Formula; System; Method; Remark; Energy of mixing from WSSe and MoSSe as such sheets [meV/atom]
MoW3S4Se4; sheet; Stillinger-Weber (force field); doubtful: the cell and its end members may not have kept one structure; 0.050